Relaxed structures from a DFT study of Sb on P's site at the P core of the 30° Shockley partial in InP (F-43m)

They can include metastable forms and reference structures, such as a clean host or a free molecule. Learned potentials proposed many of the starting structures, and made any amorphous part.

The defect in the dipole's cell (In288P287Sb), relaxed in r2SCAN:
576
Lattice="22.3452 -20.4671 0.9988 21.172 20.4671 -0.9253 0 0 16.707" pbc="T T T"
P 13.005 9.778 -0.394
P 27.518 9.78 -0.251
In 15.43 10.624 -0.275
In 29.916 10.644 -0.341
P 15.458 13.194 -0.258
P 17.904 6.385 -0.224
P 25.149 6.375 -0.186
In 20.317 7.227 -0.185
In 27.546 7.234 -0.238
P 20.288 9.782 -0.205
In 22.7 10.629 -0.197
P 22.699 13.182 -0.161
In 17.886 14.035 -0.177
In 25.109 14.033 -0.191
P 22.821 2.967 -0.1
In 25.214 3.824 -0.114
P 17.946 16.596 -0.092
P 25.125 16.58 -0.106
In 20.373 17.465 -0.062
In 15.862 0.428 0.01
In 22.962 0.415 0.026
P 13.529 -0.492 0.102
In 13.549 -3.046 0.261
In 27.975 -3.002 0.264
P 30.522 -7.238 0.408
In 11.187 -6.584 0.448
P 32.973 -3.764 0.408
In 32.943 -6.354 0.503
P 11.236 -4.081 0.454
P 8.744 -7.291 0.623
In 6.355 -3.033 0.754
In 35.414 -2.935 0.84
P 6.409 -0.493 0.975
In 4.084 0.44 1.023
P 42.89 -0.44 1.083
In 40.512 0.432 1.137
P 35.58 -0.386 1.218
P 4.362 2.992 1.242
In 6.794 3.844 1.242
P 6.91 6.403 1.428
In 35.921 3.904 1.512
P 10.012 -0.7 1.641
P 35.971 6.445 1.553
In 9.364 7.184 1.632
P 11.955 2.913 1.725
P 33.517 3.129 1.701
In 31.137 7.302 1.721
P 31.136 9.833 1.733
In 11.792 10.656 1.674
In 14.351 3.811 1.839
P 14.259 6.378 1.773
P 28.762 6.388 1.843
P 16.658 9.788 1.821
In 26.319 10.637 1.846
In 28.81 3.838 1.926
P 21.537 6.381 1.91
In 16.677 7.226 1.853
In 23.943 7.23 1.904
P 23.912 9.782 1.888
In 19.078 10.631 1.881
P 19.089 13.19 1.913
P 26.317 13.185 1.881
In 21.506 14.044 1.934
P 31.253 -0.462 2.037
P 19.208 2.979 1.957
P 26.425 2.966 1.979
In 21.609 3.827 1.98
P 21.549 16.6 2.02
In 23.965 17.469 2.001
P 17.014 -0.432 2.132
P 24.167 -0.445 2.133
In 12.267 0.383 2.127
In 19.392 0.43 2.117
In 26.554 0.415 2.118
P 19.509 -17.48 2.286
In 21.927 -16.616 2.253
P 21.999 -14.058 2.335
In 21.99 -6.392 2.342
P 21.924 -3.837 2.265
In 17.119 -2.984 2.272
In 24.331 -2.997 2.283
In 33.492 0.665 2.334
In 17.205 -13.179 2.392
In 24.422 -13.214 2.352
P 24.44 -10.653 2.379
P 17.201 -10.632 2.418
In 19.61 -9.787 2.372
In 26.863 -9.818 2.441
P 26.848 -7.255 2.4
P 19.581 -7.234 2.35
In 14.768 -6.412 2.415
P 14.741 -3.866 2.357
P 29.221 -3.852 2.377
In 31.634 -2.972 2.423
In 12.392 -9.847 2.539
P 12.39 -7.322 2.548
In 29.269 -6.415 2.477
In 10.01 -3.153 2.477
P 31.726 -10.697 2.575
P 34.16 -7.228 2.614
In 7.55 -6.418 2.729
In 36.594 -6.409 2.82
P 7.569 -3.878 2.809
P 36.652 -3.843 2.903
In 39.101 -3.012 3.006
In 7.857 0.137 3.03
P 2.901 -0.439 3.089
In 0.538 0.438 3.136
P 39.341 -0.46 3.217
In 36.964 0.384 3.297
Sb 8.195 2.875 3.451
P 37.091 2.961 3.553
P 10.628 6.351 3.743
In 34.777 7.289 3.66
In 10.817 3.777 3.826
In 32.375 3.999 3.822
P 32.351 6.519 3.803
In 13.033 7.239 3.844
P 13.022 9.81 3.78
In 29.925 10.667 3.835
In 27.554 7.245 3.934
P 27.528 9.791 3.926
In 15.446 10.641 3.902
P 15.463 13.206 3.918
P 15.569 2.979 3.976
P 30.041 2.969 3.99
In 17.976 3.828 4.03
P 17.904 6.386 3.955
P 25.156 6.38 3.993
In 20.317 7.228 3.992
P 20.29 9.784 3.972
In 22.703 10.633 3.979
P 22.706 13.186 4.013
In 17.889 14.041 4.005
In 25.117 14.04 3.981
P 22.824 2.971 4.081
In 25.217 3.827 4.061
P 17.944 16.6 4.097
P 25.146 16.586 4.062
In 20.369 17.465 4.123
P 27.741 -0.456 4.232
P 20.585 -0.431 4.224
In 15.763 0.428 4.183
In 22.975 0.42 4.218
In 30.122 0.395 4.17
P 23.118 -17.474 4.334
In 20.715 -2.983 4.349
P 13.392 -0.45 4.256
In 18.313 -16.617 4.384
In 25.556 -16.62 4.365
P 25.626 -14.06 4.444
In 20.802 -13.203 4.43
P 23.205 -7.243 4.438
In 18.375 -6.383 4.441
P 18.318 -3.832 4.373
P 25.559 -3.849 4.39
In 13.502 -3.002 4.418
In 27.971 -3.003 4.438
P 18.389 -14.059 4.465
In 28.063 -13.245 4.536
P 28.091 -10.669 4.537
P 20.811 -10.645 4.459
In 16.002 -9.782 4.517
In 23.228 -9.801 4.464
P 15.975 -7.237 4.507
In 25.622 -6.407 4.474
P 13.603 -10.645 4.62
In 30.517 -9.818 4.645
P 30.528 -7.237 4.58
In 11.164 -6.44 4.615
P 11.143 -3.912 4.606
P 32.982 -3.74 4.559
In 32.944 -6.333 4.671
P 8.751 -7.264 4.798
In 6.381 -3.005 4.946
In 35.451 -2.986 5.001
P 6.527 -0.479 5.143
In 33.593 0.658 5.141
In 4.178 0.412 5.158
P 42.872 -0.443 5.289
In 40.499 0.431 5.341
P 35.833 -0.476 5.434
P 4.386 2.975 5.464
P 6.926 6.371 5.646
In 6.83 3.795 5.684
In 35.958 3.917 5.653
P 35.986 6.455 5.73
P 9.799 -0.582 5.814
In 9.372 7.18 5.809
In 11.792 10.658 5.849
P 33.576 3.105 5.874
In 31.14 7.316 5.904
P 31.135 9.848 5.916
P 11.955 2.913 5.979
P 14.261 6.382 5.951
P 28.765 6.395 6.017
In 16.676 7.229 6.033
P 16.661 9.792 6
In 26.318 10.641 6.022
P 19.201 2.981 6.139
In 14.34 3.814 6.06
In 28.815 3.843 6.051
P 21.535 6.382 6.088
In 23.941 7.232 6.078
P 23.912 9.784 6.065
In 19.08 10.633 6.059
P 19.095 13.192 6.091
P 26.316 13.187 6.056
In 21.513 14.046 6.109
P 31.493 -0.379 6.249
P 26.43 2.971 6.155
In 21.603 3.827 6.157
P 21.562 16.602 6.196
In 23.98 17.474 6.169
P 16.965 -0.424 6.294
P 24.172 -0.441 6.329
In 12.067 0.341 6.316
In 19.354 0.429 6.289
In 26.559 0.42 6.309
In 21.923 -16.614 6.427
In 17.088 -2.975 6.446
P 19.506 -17.479 6.457
P 22.002 -14.056 6.512
In 24.424 -13.206 6.533
P 19.582 -7.228 6.535
In 21.992 -6.389 6.522
P 14.7 -3.833 6.523
P 21.927 -3.834 6.452
P 29.257 -3.825 6.543
In 24.335 -2.994 6.464
In 17.218 -13.171 6.564
P 17.207 -10.624 6.601
P 24.447 -10.644 6.553
In 19.616 -9.781 6.552
In 26.871 -9.809 6.61
P 26.864 -7.242 6.57
In 14.752 -6.38 6.589
In 29.286 -6.395 6.645
In 31.67 -2.921 6.578
P 31.727 -10.698 6.749
In 12.378 -9.796 6.706
P 12.363 -7.261 6.704
In 9.933 -2.941 6.689
P 34.159 -7.226 6.785
In 7.55 -6.415 6.907
In 36.598 -6.427 7.007
P 7.564 -3.888 6.996
P 36.657 -3.863 7.094
In 39.099 -3.01 7.194
P 2.938 -0.434 7.233
In 7.976 0.311 7.311
In 0.568 0.435 7.308
P 39.344 -0.456 7.442
In 36.992 0.463 7.495
P 8.142 2.895 7.703
P 37.115 3.008 7.725
In 34.774 7.312 7.821
In 32.357 3.947 7.935
P 10.592 6.318 7.922
In 10.59 3.727 7.968
P 32.366 6.479 7.97
In 13.007 7.208 8.017
P 13.01 9.788 7.956
In 29.921 10.672 8.015
P 17.903 6.388 8.134
In 27.549 7.245 8.105
P 27.525 9.792 8.102
In 15.436 10.625 8.082
P 15.465 13.192 8.103
P 15.573 2.978 8.17
P 30.016 3.007 8.16
In 17.974 3.83 8.215
In 25.212 3.83 8.231
P 25.151 6.381 8.17
In 20.315 7.23 8.17
P 20.292 9.787 8.15
In 22.705 10.638 8.155
P 22.712 13.193 8.191
In 17.892 14.036 8.183
In 25.123 14.054 8.153
P 25.158 16.604 8.238
In 30.188 0.463 8.277
P 22.817 2.971 8.258
P 17.955 16.598 8.277
In 20.386 17.464 8.302
P 13.347 -0.43 8.427
P 20.548 -0.428 8.402
P 27.818 -0.442 8.393
In 15.722 0.422 8.357
In 22.946 0.419 8.396
P 23.102 -17.474 8.515
In 25.531 -16.62 8.537
P 18.292 -3.823 8.549
In 20.695 -2.98 8.524
In 18.351 -16.603 8.563
P 25.628 -14.057 8.62
P 18.401 -14.049 8.641
In 20.814 -13.197 8.607
P 20.823 -10.64 8.635
In 23.238 -9.795 8.639
P 23.218 -7.237 8.612
In 18.361 -6.375 8.618
In 25.635 -6.399 8.645
P 25.582 -3.838 8.563
In 13.468 -2.975 8.601
In 27.999 -2.997 8.602
In 28.062 -13.217 8.711
P 28.087 -10.648 8.714
In 15.991 -9.768 8.69
P 15.955 -7.22 8.682
P 32.963 -3.757 8.732
P 13.584 -10.613 8.792
In 30.518 -9.819 8.818
P 30.525 -7.237 8.755
In 11.146 -6.398 8.786
In 32.943 -6.353 8.847
P 11.104 -3.872 8.767
P 8.748 -7.263 8.977
In 6.391 -2.971 9.097
In 35.413 -3.024 9.165
P 6.51 -0.424 9.29
In 4.154 0.437 9.322
P 35.714 -0.458 9.536
P 42.916 -0.444 9.481
In 40.54 0.431 9.534
P 4.414 2.99 9.611
In 6.884 3.789 9.727
In 35.989 3.937 9.822
P 6.925 6.367 9.801
In 33.552 0.678 9.936
P 35.982 6.466 9.89
P 33.567 3.158 10.049
In 9.362 7.185 9.983
In 11.793 10.65 10.027
P 9.79 -0.56 10.12
P 11.885 2.919 10.107
P 14.247 6.377 10.127
In 31.151 7.301 10.067
P 31.139 9.837 10.087
In 14.284 3.81 10.213
In 28.797 3.862 10.235
P 28.766 6.407 10.192
In 16.666 7.222 10.21
P 16.657 9.785 10.181
P 23.908 9.783 10.241
In 19.076 10.63 10.236
In 26.313 10.64 10.196
P 26.309 13.187 10.232
P 19.191 2.975 10.321
P 26.425 2.971 10.325
In 21.594 3.823 10.335
P 21.528 6.377 10.265
In 23.933 7.231 10.255
P 19.098 13.191 10.271
In 21.518 14.047 10.287
In 23.998 17.477 10.348
P 21.576 16.604 10.379
P 16.902 -0.422 10.493
P 24.194 -0.44 10.48
P 31.39 -0.434 10.453
In 12.059 0.367 10.508
In 19.306 0.421 10.471
In 26.585 0.422 10.459
P 19.515 -17.478 10.646
In 21.93 -16.614 10.614
P 21.934 -3.833 10.614
In 17.063 -2.972 10.628
In 24.342 -2.992 10.631
P 22.004 -14.055 10.692
In 17.222 -13.168 10.735
In 24.427 -13.206 10.708
P 24.446 -10.644 10.733
In 19.618 -9.78 10.721
P 19.587 -7.229 10.699
P 26.861 -7.237 10.75
In 21.997 -6.388 10.691
P 14.666 -3.819 10.709
P 29.251 -3.831 10.725
P 17.208 -10.623 10.764
In 26.867 -9.801 10.789
In 14.735 -6.368 10.771
In 29.285 -6.403 10.825
In 31.678 -2.996 10.783
P 31.725 -10.696 10.928
In 12.366 -9.759 10.886
P 12.331 -7.212 10.897
In 9.914 -2.943 10.867
P 34.158 -7.232 10.964
In 7.538 -6.415 11.073
In 36.593 -6.421 11.181
P 7.551 -3.884 11.155
P 36.642 -3.847 11.266
In 39.092 -3.016 11.363
P 2.997 -0.43 11.44
In 7.875 0.394 11.399
In 0.609 0.431 11.507
P 39.282 -0.452 11.588
In 36.933 0.479 11.655
P 8.113 2.94 11.82
P 37.096 3.018 11.906
In 34.781 7.293 11.994
In 10.574 3.714 12.126
P 10.582 6.308 12.101
P 32.365 6.478 12.147
P 13.006 9.78 12.136
In 32.324 3.955 12.157
In 12.998 7.199 12.197
In 29.927 10.669 12.184
P 15.529 2.966 12.332
P 29.992 3.007 12.34
P 17.89 6.374 12.311
P 25.152 6.383 12.341
In 20.306 7.221 12.347
In 27.547 7.252 12.282
P 20.288 9.779 12.327
P 27.526 9.798 12.276
In 15.43 10.627 12.259
In 22.701 10.635 12.333
P 15.456 13.198 12.281
In 25.127 14.053 12.335
P 22.821 2.969 12.426
In 17.946 3.814 12.389
In 25.21 3.832 12.404
P 22.714 13.191 12.369
In 17.885 14.037 12.357
P 17.942 16.6 12.45
P 25.174 16.609 12.424
P 20.571 -0.438 12.543
In 22.961 0.417 12.544
In 30.14 0.474 12.515
In 20.374 17.463 12.472
P 27.788 -0.452 12.572
In 15.647 0.413 12.573
P 23.127 -17.476 12.691
In 18.343 -16.601 12.741
In 25.56 -16.624 12.698
P 18.306 -3.836 12.704
P 25.574 -3.837 12.739
In 20.706 -2.988 12.689
P 13.228 -0.431 12.69
P 25.628 -14.06 12.796
P 18.392 -14.048 12.817
In 20.808 -13.195 12.782
P 20.816 -10.639 12.81
In 23.232 -9.794 12.814
P 15.967 -7.237 12.837
P 23.212 -7.236 12.788
In 18.369 -6.386 12.784
In 25.628 -6.397 12.823
In 13.456 -2.975 12.805
In 27.992 -3.006 12.789
In 28.06 -13.223 12.872
P 28.085 -10.653 12.885
P 13.594 -10.639 12.936
In 15.999 -9.783 12.858
P 30.521 -7.239 12.937
P 32.965 -3.77 12.933
In 30.514 -9.82 12.996
In 32.943 -6.368 13.031
In 11.117 -6.348 12.998
P 11.051 -3.784 13.015
P 8.738 -7.26 13.148
In 6.422 -3.007 13.279
In 35.413 -3.012 13.355
P 6.649 -0.45 13.486
In 4.246 0.427 13.529
P 42.868 -0.441 13.63
P 35.679 -0.442 13.719
In 40.484 0.434 13.695
P 4.423 2.987 13.787
In 6.87 3.825 13.857
In 35.978 3.933 14.026
P 6.92 6.391 13.973
P 35.975 6.463 14.075
In 33.526 0.68 14.247
P 33.553 3.162 14.247
In 9.36 7.191 14.158
In 31.14 7.299 14.248
In 11.793 10.65 14.206
P 11.835 2.876 14.301
P 14.23 6.35 14.308
P 31.135 9.832 14.258
In 14.266 3.777 14.394
In 28.779 3.863 14.432
P 21.532 6.376 14.439
P 28.756 6.406 14.365
In 16.654 7.207 14.386
In 23.937 7.226 14.431
P 16.648 9.773 14.353
P 23.905 9.777 14.418
In 19.07 10.622 14.411
In 26.311 10.629 14.375
P 19.092 13.184 14.442
P 26.301 13.175 14.415
P 19.206 2.973 14.48
P 26.409 2.968 14.499
In 21.607 3.822 14.505
In 21.51 14.042 14.462
P 21.563 16.601 14.547
In 23.981 17.474 14.522
P 16.983 -0.44 14.612
P 24.161 -0.448 14.649
P 31.356 -0.448 14.637
In 19.367 0.421 14.617
In 26.541 0.418 14.633
P 19.502 -17.478 14.819
In 21.921 -16.614 14.776
P 21.926 -3.838 14.79
In 17.099 -2.99 14.788
In 24.333 -2.998 14.81
P 21.997 -14.056 14.865
In 17.216 -13.173 14.918
In 24.419 -13.204 14.879
P 17.203 -10.628 14.942
P 24.441 -10.644 14.906
In 19.614 -9.785 14.901
P 19.582 -7.233 14.876
P 26.855 -7.238 14.925
In 14.759 -6.408 14.933
In 21.992 -6.392 14.87
P 14.714 -3.862 14.853
P 29.24 -3.835 14.911
In 12.098 0.371 14.883
In 12.381 -9.826 15.034
In 26.862 -9.801 14.959
P 12.368 -7.292 15.014
In 29.279 -6.407 15.008
In 31.669 -3.006 14.983
P 31.725 -10.693 15.105
P 34.158 -7.234 15.147
In 9.934 -3.118 15.242
In 7.536 -6.455 15.26
In 36.588 -6.407 15.362
P 7.53 -3.921 15.359
P 36.63 -3.833 15.457
In 39.081 -3.008 15.54
P 2.967 -0.431 15.58
In 0.583 0.432 15.64
In 7.668 0.419 15.688
P 39.256 -0.445 15.763
In 36.889 0.466 15.892
P 8.087 2.953 15.94
P 9.94 -0.66 16.1
P 37.088 3.013 16.101
In 34.77 7.286 16.188
In 10.566 3.722 16.334
P 10.577 6.309 16.275
P 32.351 6.483 16.322
In 32.316 3.956 16.368
In 12.999 7.197 16.378
P 15.587 2.968 16.485
P 29.978 3 16.511
In 17.988 3.831 16.552
P 27.734 -0.455 16.732
P 20.57 -0.434 16.73
In 30.089 0.461 16.683
P 23.105 -17.477 16.854
In 18.331 -16.605 16.924
In 25.529 -16.619 16.858
P 18.311 -3.837 16.886
P 25.562 -3.848 16.917
In 20.709 -2.986 16.869
P 18.388 -14.051 16.997
P 25.623 -14.057 16.965
In 20.803 -13.2 16.961
In 28.049 -13.201 17.043
P 20.813 -10.644 16.988
In 15.994 -9.791 17.041
In 23.23 -9.801 16.994
P 15.968 -7.245 17.021
P 23.206 -7.243 16.966
In 18.37 -6.388 16.964
In 25.623 -6.408 17.005
P 13.588 -10.644 17.124
P 28.081 -10.638 17.058
In 30.515 -9.818 17.175
